Computed values

We ran r²SCAN on dilute-limit Li incorporation in 211 MAX phase Zr$_{2}$AlC and found that its E$_{sol}$(Li) at the solubility limit is 0.81 eV and its misfit volume of Li is 2.6 Å3.